r2SCAN+rVV10//rev-vdW-DF2 predicts that the reaction Ni(CH2CHCH2)(Cp)* → Ni(CH2CHCH2)* + (Cp)* on Ni-terminated δ-Ni2Si(100) (axes b < a < c) precovered with 2.9 N(CH3)2 per nm² (cell cross-section 1.05 nm^2) (remark: the same calculation in rev-vdW-DF2 missed its lab check on clean surfaces' barriers; the barrier may be too high, as the path starts above the reactants' lowest state; the layer rearranges into a higher form than its reference, and a lower one may exist) has an energy of the transition state relative to the gas-phase reactant of -0.58 eV. r2SCAN molecular dynamics predicts that the recoil ejection of F from the surface of α-cristobalite SiO2(101) with 4.9 single silanols per nm² after addition of 4.9 HF per nm² (kick along the outward normal to the F atom, which has no covalent bonds to the surface and lies 1.97 Å below the highest atom, 1.63 nm² cell at 0 K) (remark: not checked against measurements; may be off, as the trajectory didn't conserve energy well) has an outward kinetic energy left to the HF once it has escaped (estimated after a recoil of 3.608 eV) of 0.28 eV. r2SCAN predicts that NbAl3 (space group I4/mmm, no. 139) (D0₂₂ lattice strained normal to the (100) plane, in-plane lattice parameters held fixed) (remark: past the first instability in r2SCAN) has a lowest phonon frequency (over a small supercell's wavevectors without the translations, negative if imaginary, at 18% tensile strain) of -0.39 THz and a lowest phonon frequency (over a small supercell's wavevectors without the translations, negative if imaginary, at 21% tensile strain) of -2.11 THz. r2SCAN+rVV10 gives the removal of one surface atom as Ti(g) on restructured C54 TiSi2(001) with 0.6 O nm⁻² adsorbed on the initially bare surface (1.57 nm^2 surface supercell) (remark: not checked against measurements; a rebuilt layer, which a real surface needn't reach; an upper bound) a removal energy (at the easiest site found, with any ligands taken from the surface) of 7.21 eV. r2SCAN gives (Y, P)-codoped t-HfO2 (P42/nmc) with dopants on 3.12% and 3.12% of cation sites, respectively (zero external stress, random alloy modelled by one Hf30YPO64 SQS) (remark: the same calculation in r2SCAN+rVV10 missed its lab check; the tetragonal cell is distorted, and is tetragonal only on average; the cell is held, and may deform if free) a mean static permittivity (at fixed strain) of 40.7, a lowest principal static permittivity (at fixed strain) of 22.0, a middle principal static permittivity (at fixed strain) of 36.4 and a highest principal static permittivity (at fixed strain) of 63.6. ωB97M-V/SMD//B3LYP-D4 gives oxidation by aqueous ClO⁻ of the Si–H bond in silicon modeled as a Si(SiH3)F2–H cluster (3 addl. explicit H2O, 1 M etchant, alt. path (not lowest found), stepwise oxidation) (remark: this method missed its lab check; rough, as a constrained structure stands in for a saddle; only the oxidant's O transfer was searched, and its Cl transfer may be much faster) a Gibbs energy barrier at 25 °C (largest rise from the reactants or any minimum reached first) of 56.8 kJ/mol. HSE06 predicts that a threefold-coordinated Ga with a dangling bond, bonded to two As and one O, near the interface of Al2O3 on the cation-terminated In0.5Ga0.5As(001) surface (0.5 Å into the In0.5Ga0.5As from interface 2, the lower cation-terminated (001) face of In0.5Ga0.5As against Al2O3, total charge 0, reaction: Ga-H + HCl → Ga-Cl + H2) (remark: one path at one site in one model; an end point may not be fully relaxed; not checked against measurements) has a reaction energy from separated reactants to separated products of -0.84 eV. HSE06 on r2SCAN+rVV10 geometries predicts that polar orthorhombic (Pca21) ZrO2 with La on 9.38% of the cation sites and V on 9.38% of the cation sites (stress-free, single Zr26La3V3O64 special quasirandom structure, collective polarization reversal through the Pbcm intermediate with oxygen crossing the cation planes) (remark: the polar phase is strongly distorted) has a calculated band gap (at the transition state) of 3.2 eV. transition-state theory on RPBE with r2SCAN+rVV10's prefactor predicts that the Co monomer on Mo(110) with a quarter of the first-layer atoms replaced by Zn (remark: not checked against measurements; the added element's arrangement is assumed) has a rate per path of hopping in the easiest direction (25 °C) of 0.036 s⁻¹, a rate per path of hopping in the easiest direction (100 °C) of 21 s⁻¹, a rate per path of hopping in the easiest direction (250 °C) of 31000 s⁻¹ and a rate per path of hopping in the easiest direction (400 °C) of 1.8e+06 s⁻¹. ωB97X-D3(BJ) gives the insertion reaction MoO2Br2 + SiHCl → MoO2(SiHBrCl)Br in the gas phase a transition-state entropy at 298 K and 1 bar (relative to the separated reactants, singlet path, step 2 of 2) of -179.1 J/(mol K) and a zero-point contribution to the transition-state enthalpy (relative to the separated reactants, singlet path, step 2 of 2) of 9.2 kJ/mol. r2SCAN+rVV10 gives the band of the symmetric Ge-H stretch of GeH2 bonded to Ge and Si (one mode per cell) at the reacting site after the step Ge2H6(g) → Ge2H5* + H* (at the two atoms of one dimer (bare Si and bare Si)) on otherwise H-covered Si(001)-2×1 (2.4 nm² cell) (remark: the product may have lower forms) a mean length of the stretching bonds of 1.537 Å and a Cartesian force constant between the bond's two atoms (along the bond) of 15.2 eV/Å². r2SCAN predicts that an O atom (bonded to 3 Ga; 2.87 Å from the defect) at interstitial H (charge -1; as a hydroxyl; nearest metals Ga at 2.4 Å, Ga at 2.5 Å, Ga at 2.7 Å, Ga at 2.7 Å and Ga at 2.8 Å) in amorphous form of Ga2O3 (remark: such values missed their lab check; a learned potential made the glass; metals trap two of the electrons) has a quadrupole coupling C_Q of ¹⁷O of 3.95 MHz and a field-gradient asymmetry η of 0.34. PBEsol + defect scattering theory gives one extra Lu atom in Al3Lu (space group Pm-3m, no. 221) (kick-out configuration on an Al site) (remark: not checked against measurements; less reliable, as a host atom has left its site; another form may be the real one) a residual resistivity in the dilute limit of 28.5 μΩ cm per at.%. r2SCAN + transition-state theory predicts that hydrogen interstitial defect in amorphous In-Sn-Zn oxide of metal composition In:Sn:Zn = 3:1:2 (model 2 (145 atoms/cell)) (remark: a learned potential made the glass; the activation energy is too high, to judge by measurements on In-Ga-Zn oxides) has an activation energy of the defect's diffusivity (charge +1, 100 to 400 °C) of 0.97 eV and a log10 of the diffusivity's Arrhenius prefactor in cm²/s (charge +1, 100 to 400 °C) of -2.2. PBEsol ΔSCF on r2SCAN+rVV10 geometries gives a C atom (in C4H10Ga; bonded to 2 H, C and Ga; C-C 1.53 Å, C-Ga 1.97 Å) of the adsorbed product of the step O-H* + GaEt3 → O-GaEt2* + C2H6 on hydroxylated cubic bixbyite In2O3(111) (3.4 bridging OH/nm²) (coverage = 0.56/nm2) (remark: not checked against measurements; the product may have lower forms) a core-level C 1s binding-energy shift (relative to C bonded to 2 H, C and Ga in gaseous GaEt3) of -1.74 eV. TASK on r2SCAN geometries gives Si3Ge (P-4m2) with Bi on 1.56% of the Ge sites (1.9×10²⁰ cm⁻³) (ordered alloy, periodic array of neutral dopants, at the undoped r2SCAN lattice, no spin-orbit coupling) (remark: not checked against measurements) a shift of the valence band edge on doping (aligned at the host's cores) of -0.008 eV, a spectral weight kept by the valence band edge of 100 %, a share of the valence band edge on Bi of 0.6 %, a shift of the conduction band edge on doping (aligned at the host's cores) of -0.088 eV, a spectral weight kept by the conduction band edge of 94 % and a share of the conduction band edge on Bi of 4.0 %. r2SCAN+rVV10 predicts that monolayer PbSnSSe adopting the SnS structure, with Sn and S located above Pb and Se (in a form that is relaxed from a start with the two planes slid opposite ways, and the metals close together between the chalcogens, on the polar form's lattice) (remark: not checked against measurements) has an energy relative to the polar form of 413.96 meV per 4-atom cell. r2SCAN molecular dynamics gives one impact of a neutral 75 eV Ar atom on bare Ru(0001) (incident along the normal, aimed at a point 0.1 Å from the highest Ru atom, on a line that passes 0.10 Å from Ru at the top and 1.48 Å from Ru 2.0 Å below the top, slab at 0 K) (remark: one trajectory, not a mean) a greatest depth of the Ar (below the host's highest atom, negative above it) of -1.08 Å, a closest approach of the projectile to any Ru atom of 1.20 Å and a greatest recoil energy of any of the slab's Ru atoms of 51.92 eV. PBEsol on r2SCAN geometries gives B on Mo's site in amorphous MoN (mean over sites) (remark: not checked against measurements; a learned potential made the glass; the glass settled further at some sites) a substitution energy (against bulk B and bulk Mo) of 1.11 eV. r2SCAN+rVV10 with HSE06 band edges gives P on As's site in Al4Sb3As (space group P-43m) (an ordered alloy, in the growth that favours it most, with chemical potentials relative to the elements of -0.98 eV for P and -0.74 eV for As) (remark: not checked against measurements) a formation energy with Fermi level at valence band top (charge 0) of 0.20 eV and a formation energy with Fermi level in mid gap of 0.20 eV. harmonic transition-state theory on r2SCAN+rVV10//rev-vdW-DF2 predicts that the reaction RhCl(PF3)2* → RhCl(PF3)* + PF3* on Rh(100) (remark: the same calculation in rev-vdW-DF2 missed its lab check on barriers; it probably has a faster way to split) has a log10 of the backward rate constant in s⁻¹ (300 °C, per site at unit coverages) of 10.1 and a log10 of the reaction probability per collision from the gas (300 °C) of 0.0. LAK with a full core hole on r2SCAN geometries gives the mean spectrum of 8 random O atoms in amorphous In-Ga oxide (In:Ga = 1:2) (defect-free, quenched sample 3, 1 eV broadening, energy scale calibrated to ZnO's measured peak) (remark: such values missed their lab check; a learned potential made the glass) an onset of the O K-edge absorption (where the cross-section reaches 0.25 Mb) of 531.90 eV, a centroid of the O K-edge absorption (over 528 to 548 eV) of 538.62 eV, a peak energy of the O K-edge absorption (1st of 2 peaks) of 534.5 eV and a peak energy of the O K-edge absorption (2nd of 2 peaks) of 537.4 eV. r2SCAN gives a Zn atom (with a share of the trapped electrons; neighbours O at 1.96, 2.02 and 2.10 Å; nearest metal Zn at 2.48 Å; 1.66 Å from the defect) at an O vacancy with one H 2.6 Å away (charge -1; as H on metal; the missing O was bonded to 1 Ga and 3 Zn; the metals nearest to the vacant site are Ga at 1.5 Å, Zn at 1.7 Å, Zn at 1.8 Å, Zn at 3.0 Å and Ga at 3.3 Å) in amorphous In-Ga-Zn oxide (In:Ga:Zn = 1:3:2) (remark: such values missed their lab check; a learned potential made the glass; metals trap two of the electrons, and in HSE06 such forms are almost never as stable as charge +1; the sign means little, as η is near 1) a quadrupole coupling C_Q of ⁶⁷Zn of 15.5 MHz and a field-gradient asymmetry η of 0.93. HSE06-D3(BJ)//r2SCAN+rVV10 gives the reaction Ga(CH3)2* → GaCH3* + CH3* (decomposition of an adsorbed fragment; the group's CH3 moves to a surface Ga atom that is bonded to its site, and its Ga atom bonds to a surface Ga atom that is bonded to its site) at two bonded surface atoms (Ga-CH3 and P-Ga(CH3)2) on otherwise clean GaP(110) (1.25 nm² cell) (remark: not checked against measurements) a reaction energy of 0.16 eV. HSE06-D3(BJ)//r2SCAN+rVV10 gives the reaction H* + H* → H2(g) (recombinative desorption) at two bonded surface atoms (In-H and P-H) on otherwise clean InP(111)A-2×2 (1.80 nm² cell) (remark: r2SCAN+rVV10 missed its lab check on barriers; a higher saddle may lie on the way) an activation barrier of 1.67 eV and a reverse barrier (from the adsorbed products) of 1.55 eV. HSE06 gives hafnium substituting for boron in cubic BAs (space group F-43m, no. 216) (charge state -1, Hf relaxed off-center, resembling an interstitial–vacancy pair) (remark: rough, as its electronic state depends on the k-points) a distance from Hf to As (the 5th to 6th nearest As among the neighbors of Hf and of its starting site) of 2.65 Å and a distance from Hf to As (the 7th nearest As among the neighbors of Hf and of its starting site) of 3.91 Å. LAK on r2SCAN geometries gives AlP:Te (F-43m, [Te] = 1.5×10²¹ cm⁻³, 6.25% of the P sublattice) (periodic dopants in the neutral charge state, lattice vectors of the r2SCAN-relaxed undoped host, spin-orbit effects omitted) (remark: not checked against measurements) a shift on doping of the lowest level into which the conduction band edge splits of -0.390 eV, a spectral weight of the lowest level into which the conduction band edge splits of 33 %, a shift on doping of the second-lowest level into which the conduction band edge splits of 0.029 eV and a spectral weight of the second-lowest level into which the conduction band edge splits of 66 %. RPBE//r2SCAN+rVV10 gives the removal of one surface atom as GaF(g) on initially bare GaAs(110), after adsorbing 13.3 F per nm² (1.35 nm² cell) (remark: not checked against measurements; a rebuilt layer, which a real surface needn't reach; an upper bound) a removal energy (at the easiest site found, with any ligands taken from the surface) of 3.23 eV. r2SCAN predicts that an In atom (bonded to 6 O; 2.78 Å from the defect) at an O vacancy (charge +2; the missing O was bonded to 4 In; nearest metals In at 2.3 Å, In at 2.4 Å, In at 2.5 Å, In at 2.8 Å and Zn at 3.4 Å) in amorphous indium zinc oxide with an atomic In:Zn ratio of 2:1 (remark: such values missed their lab check, which had only other elements; a learned potential made the glass) has a quadrupole coupling C_Q of ¹¹⁵In of -182 MHz and a field-gradient asymmetry η of 0.41. binary-encounter-Bethe (BEB) theory on G0W0 levels//ωB97X-D3(BJ) predicts that gaseous [GaF3]2 (name: gallium trifluoride dimer) (remark: not checked against measurements) has an electron energy at the peak of the ionization cross section of 126 eV. rev-vdW-DF2 predicts that Hf(NH3)I3(ads) → Hf(NH3)I2(ads) + I(ads) on HfN(100) with mixed Hf/N termination (remark: this method puts whole depositions too far uphill) has a reaction energy (each species adsorbed separately) of 0.10 eV. RPBE gives an O vacancy close to the SiO2/GaN interface for the two polar orientations of GaN (6.1 Å into the amorphous SiO2 from interface 1, the Ga face, (0001), of GaN against SiO2, total charge 0, reaction: Si-Si + a free H atom → Si• + H-Si, or a bridge of H) (remark: one path at one site in one model; a doubtful saddle; no saddle lies above both ends; not checked against measurements) an energy of the transition state relative to the neutral site alone and a free H atom of 0.19 eV.